According to vdW-DF3-opt2, Ag₄CuZn₅(110) (space group P4/mmm) (8.4 Å thick layer) has a work function of 4.70 eV.
At the HSE06 hybrid DFT level, a neutral Sn self-interstitial in ordered Sn₀.₃₁₂₅Ge₀.₆₂₅Si₀.₀₆₂₅ (space group P3m1) (48-atom supercell, referenced to the pure elements) (remark: doubtful: it includes the strain energy of another functional's geometry) shows a formation energy of 2.52 eV.
According to DFT-LDA, Te₄Ti (space group P4/mcc) has a calculated band gap of 0.00 eV.
At the PBEsol+DMFT level, IrRh2S8 (space group P-1) shows a largest lasting moment of a d shell in the paramagnet of 0.187 μB, a largest instantaneous moment of a d shell of 1.215 μB and a mass enhancement of the quasiparticles of 1.169.
At the optB86b-vdW+U level, neutral S on the Cl site in Cl₂Mn₂S (space group C2/m) (30 atoms/cell) shows a net spin moment of the cell of 1 μB and a largest spin moment on one atom of 4.588 μB.
According to HISS, a P-for-S substitution (site 2 of 3) in MoS₃SeV (space group Pmm2) (substitution level 1/12) has a density of states within about 0.4 eV of the Fermi level of 0.280 states/eV per atom.
According to v2-sregTM, Mg₄NiPtS₈ (space group C2/m) has a density of states within about 0.4 eV of the Fermi level of 0.350 states/eV per atom.
At the DFT (PBEsol) level, BaInP(100) (space group P4/nmm) (11.3 Å thick layer) shows a work function of 3.33 eV.
According to DFT (PBEsol), a Bi-for-Te substitution (next to 2 Cd and 2 Hg) in ordered Cd₀.₈Hg₀.₂S₀.₆Te₀.₄ (space group Cm) (substitution level 1/6) has a calculated gap between filled and empty levels of 0.000 eV.
According to DFT (PBEsol), a Br-for-S substitution in SZr₃ (space group Cmcm) (substitution level 1/6) has a density of states within about 0.4 eV of the Fermi level of 0.732 states/eV per atom.
According to rev-vdW-DF2, a neutral P self-interstitial in AlIn₂P₃ (space group C222) (24 atoms/cell) has a calculated gap between filled and empty levels of 0.000 eV.
At the r2SCAN+D3(BJ) level, WRh8 (space group I4/mmm) shows a density of states within about 0.2 eV of the Fermi level of 0.906 states/eV per atom.
At the AM05 level, Nb substituting for V in VP2O7 (space group P21) (1 in 4) (remark: doubtful: it includes the strain energy of another functional's geometry) shows a substitution energy of -1.60 eV.
According to r2SCAN+rVV10, BiGaPt₂Zr₂ (space group I4̄2d) has a hole mass (harmonic mean over directions) of 0.455 m_e.
According to HSE06 hybrid DFT, a neutral vacant La site (next to 3 Ge and 3 Te) in ordered La₃GeTe₁.₅S₀.₅ (space group P1̄) (36-atom supercell, referenced to the pure elements) (remark: doubtful: it includes the strain energy of another functional's geometry) has a formation energy of 4.34 eV.
At the SevenNet-l3i5 (machine-learned potential) level, Hf₂MoSi₂Ta (space group Pmc2₁) (remark: without LO-TO splitting) shows a highest zone-center phonon of 378 cm⁻¹.